Calculated properties

Se2V, 2D slab, lattice fixed to that of NbSe2 | DFT-PBE | largest local spin magnetic moment μ_spin: 1.101 μ_B